Relaxed structures from a DFT study of these cases:
- Ge on Ga's site with added H near the interface of SiO2 on the polar faces of GaN
- Ge on Ga's site near the interface of SiO2 on the polar faces of GaN

They can include metastable forms and reference structures, such as a clean host or a free molecule. Learned potentials proposed many of the starting structures, and made any amorphous part.

A periodic cell (Ga78GeH7N75O73Si33), relaxed in HSE06:
267
Lattice="11.4786 0 0 -0.4415 11.4701 0 0.483 -0.349 25.1699" pbc="T T T"
N 2.316 8.862 0.427
N 8.472 7.219 0.509
N 4.605 11.134 0.598
N 9.395 4.2 0.697
N 6.262 4.896 0.737
N 3.235 5.748 0.711
N 0.131 6.494 0.715
N 5.426 8.028 0.682
N 1.903 0.479 0.839
N 1.023 3.487 0.846
N 10.724 9.58 0.816
N 7.734 10.372 0.846
N 10.325 1.208 0.899
N 7.211 1.946 0.891
N 4.123 2.74 0.959
Ga 10.27 7.752 1.247
Ga 4.084 9.365 1.2
Ga 3.731 0.903 1.343
Ga 8.026 5.447 1.257
Ga 1.892 7.077 1.255
Ga 7.214 8.564 1.313
Ga 1.043 10.106 1.301
Ga 6.771 0.135 1.372
Ga 8.99 2.45 1.432
Ga 2.776 4.011 1.431
Ga 11.135 4.755 1.36
Ga 5.01 6.216 1.358
Ga 0.576 1.722 1.488
Ga 5.891 3.203 1.517
Ga 9.473 10.908 1.481
N 8.072 5.508 3.247
N 1.91 7.059 3.238
N 10.266 7.789 3.234
N 4.102 9.334 3.197
N 6.766 0.142 3.329
N 3.689 0.909 3.319
N 11.158 4.738 3.317
N 4.998 6.268 3.299
N 7.209 8.551 3.265
N 1.034 10.086 3.261
N 0.596 1.697 3.408
N 8.966 2.456 3.384
N 5.879 3.208 3.43
N 2.778 3.994 3.364
N 9.438 10.864 3.402
Ga 1.922 0.392 3.948
Ga 3.227 5.786 3.935
Ga 0.132 6.536 3.897
Ga 8.524 7.271 3.92
Ga 5.427 8.066 3.883
Ga 2.358 8.831 3.906
Ga 10.758 9.555 3.931
Ga 7.654 10.338 3.941
Ga 4.557 11.098 3.93
Ga 10.304 1.188 4.013
Ga 7.204 1.92 3.999
Ga 4.095 2.695 3.994
Ga 1.011 3.49 3.992
Ga 9.388 4.257 3.962
Ga 6.33 5.012 3.966
N 1.904 0.392 5.897
N 7.188 1.935 5.934
N 4.091 2.704 5.945
N 1.012 3.477 5.925
N 9.383 4.262 5.916
N 6.318 5.017 5.918
N 3.245 5.776 5.887
N 0.14 6.53 5.87
N 8.524 7.278 5.885
N 5.445 8.063 5.853
N 2.363 8.837 5.863
N 10.764 9.562 5.882
N 7.658 10.345 5.892
N 4.561 11.102 5.886
N 10.305 1.181 5.958
Ga 6.767 0.141 6.539
Ga 3.663 0.892 6.533
Ga 8.957 2.464 6.53
Ga 5.871 3.232 6.546
Ga 2.765 4.005 6.547
Ga 11.162 4.743 6.535
Ga 5.003 6.292 6.522
Ga 1.916 7.055 6.493
Ga 10.287 7.8 6.528
Ga 7.215 8.566 6.491
Ga 4.124 9.325 6.507
Ga 9.44 10.833 6.521
Ga 0.614 1.684 6.558
Ga 8.062 5.518 6.597
Ga 1.032 10.089 6.559
N 1.939 7.057 8.412
N 6.779 0.145 8.479
N 3.657 0.874 8.469
N 0.631 1.683 8.52
N 8.941 2.465 8.454
N 5.852 3.258 8.499
N 2.748 4.023 8.496
N 11.154 4.72 8.487
N 5.03 6.359 8.518
N 10.264 7.801 8.482
N 7.191 8.57 8.46
N 4.186 9.286 8.472
N 1.046 10.089 8.519
N 9.466 10.817 8.467
N 8.02 5.512 8.574
Ga 10.29 1.183 9.007
Ga 4.066 2.694 9.025
Ga 0.174 6.532 9.011
Ga 7.181 1.95 9.104
Ga 9.379 4.227 9.144
Ga 3.229 5.81 9.145
Ge 5.49 8.099 9.092
Ga 7.701 10.381 9.122
Ga 1.923 0.384 9.216
Ga 0.994 3.468 9.182
Ga 8.521 7.284 9.199
Ga 2.369 8.802 9.183
Ga 10.78 9.546 9.2
Ga 4.567 11.114 9.155
Ga 6.251 4.998 9.284
N 10.263 1.2 10.88
N 3.995 2.698 10.905
N 0.222 6.506 10.877
N 5.647 8.175 10.922
N 7.171 1.944 11.037
N 3.216 5.757 11.047
N 4.57 11.149 11.049
N 9.353 4.217 11.08
N 2.372 8.784 11.053
N 7.78 10.401 11.052
H 5.504 7.212 11.195
N 8.523 7.261 11.17
N 10.79 9.49 11.227
N 1.929 0.384 11.264
N 0.922 3.423 11.303
N 6.156 4.911 11.346
Ga 6.778 0.133 11.635
Ga 2.743 3.954 11.639
Ga 11.099 4.857 11.64
Ga 3.769 0.956 11.663
Ga 0.449 1.533 11.735
Ga 8.939 2.41 11.659
Ga 5.74 3.003 11.706
Ga 1.921 7.049 11.748
Ga 10.362 7.607 11.66
Ga 9.56 10.919 11.653
Ga 7.997 5.453 11.802
Ga 7.329 8.679 11.816
Ga 1.142 9.983 11.894
Ga 4.139 9.312 12.201
Ga 4.614 5.628 12.391
H 3.504 4.251 13.083
O 10.622 6.054 13.086
O 10.967 0.347 13.176
O 4.882 2.049 13.192
H 1.774 6.811 13.262
O 6.778 0.025 13.407
O 9.003 2.046 13.429
O 8.179 5.31 13.584
O 7.412 9.032 13.599
O 1.382 9.708 13.676
O 4.79 6.425 13.978
Si 9.835 0.946 14.252
Si 9.595 5.591 14.272
Si 7.074 10.438 14.347
Si 4.923 2.42 14.792
O 8.514 11.148 14.762
O 6.007 3.643 14.91
O 10.134 4.272 15.009
Si 2.305 9.498 14.966
O 3.446 10.659 15.031
O 3.031 8.058 15.115
O 3.445 2.921 15.239
Si 3.846 6.692 15.28
O 9.57 6.83 15.31
O 2.765 5.466 15.365
O 10.587 1.686 15.476
O 6.06 10.276 15.616
O 5.358 1.205 15.743
O 0.954 3.5 15.745
Si 10.864 3.204 15.967
Si 2.47 3.995 15.961
Si 4.695 11.078 15.967
O 7.309 5.829 16.063
Si 6.732 4.301 16.205
O 1.408 9.644 16.296
Si 8.461 6.925 16.468
O 7.868 3.288 16.734
O 4.699 6.764 16.687
O 8.103 8.491 16.699
O 10.394 9.869 16.89
O 5.595 4.415 17.354
O 10.312 3.323 17.501
O 2.682 4.05 17.537
Si 0.4 9.608 17.515
Si 8.923 9.631 17.521
O 4.278 10.79 17.502
O 7.989 10.935 17.724
O 9.063 6.438 17.888
Si 5.232 5.881 17.958
Si 8.784 3.175 18.074
O 0.477 8.175 18.298
O 0.809 10.803 18.548
O 8.539 1.788 18.844
O 6.569 6.381 18.767
Si 2.702 4.812 18.947
Si 4.835 -0.178 19.03
Si 7.942 0.303 19.036
O 4.045 5.719 19.036
O 9.297 9.181 19.038
O 8.335 4.327 19.129
O 1.418 5.782 19.131
Si 8.112 5.933 19.099
O 6.357 0.311 19.23
O 3.908 1.138 19.257
Si 0.966 7.279 19.557
O 2.756 3.604 19.993
O 3.967 10.047 20.003
Si 1.127 -0.186 20.092
O 2.27 7.985 20.198
Si 3.071 2.059 20.305
O 1.614 1.329 20.374
Si 9.372 10.086 20.382
O 8.089 11.059 20.374
O 8.6 6.585 20.483
O 10.626 11.09 20.517
O 11.226 7.119 20.638
Si 2.83 9.323 20.913
O 1.593 10.352 21.04
Si 9.771 7.347 21.298
O 9.458 8.925 21.486
O 3.978 2.184 21.635
O 5.351 0.044 22.344
O 3.233 8.889 22.432
Si 4.842 1.49 22.79
O 9.676 6.757 22.831
O 5.731 8.967 23.407
O 6.056 2.257 23.549
O 4.939 4.491 23.498
O 11.079 4.598 23.541
O 1.125 7.66 23.526
O 9.797 2.241 23.616
O 8.382 4.425 23.637
O 2.347 5.06 23.556
O 1.131 1.184 23.733
O 6.989 6.571 23.651
O 7.801 -0.245 23.812
O 4.293 6.921 23.805
O 8.321 8.64 23.842
Si 2.307 8.7 23.768
Ga 5.616 10.707 23.775
O 9.92 10.656 23.833
O 3.705 1.072 23.939
Ga 0.779 5.905 23.923
Si 8.542 7.055 23.941
O 1.7 10.213 23.862
Si 9.809 3.778 24.043
Ga 6.62 4.014 23.952
Ga 10.866 0.899 24.093
Si 3.795 5.395 24.085
Si 5.753 7.567 24.083
Si 8.457 10.173 24.249
Si 2.335 0.292 24.252
H 7.668 1.566 25.037
H 1.515 3.087 24.994
H 11.148 9.347 24.971
H 4.681 2.411 25.114
